DFT results

Q: What does vdW-DF2 give for Cu<sub>2</sub>NiPt (P4/mmm, #123)?
A: The heat of formation is -0.07 eV/atom.